HfTi2S3Se3 in P3m1 | rVV10 | calculated energy band gap 0.00 eV
NaBeAs in P63/mmc | DFT (PBEsol) | calculated energy band gap 1.24 eV
SrLa2HfO6 in R3 | DFT (PBEsol) | ε(0) 18.9
HfAuLi2 in F-43m, lattice parameters set to HfAuZn2 values | DFT-LDA | lowest optical phonon frequency at Γ (imaginary shown as negative) 127.5 cm-1
Heusler ZrRu2Sn, (001) biaxial strain, ε = -1% | r2SCAN meta-GGA | average volume per atom 16.4 Å3/atom
NbCo2Ni in P4/mmm | PBEsol+DMFT | largest paramagnetic-state d-shell local moment at long times 0.268 Bohr magnetons | max. d-shell μ_inst 1.732 Bohr magnetons | m*/m_band 1.560
TaVSn in Imma, lattice parameters set to TaVAl values | DFT (PBEsol) | DOS near EF (about ±0.2 eV) 0.737 states/eV per atom | direction-averaged ωp 3.085 eV | ρ0λ averaged over transport directions 15.14 10⁻¹⁶ Ω m²
LaZn3Ga in I4mm | SCAN+rVV10 | average volume per atom 18.9 Å3/atom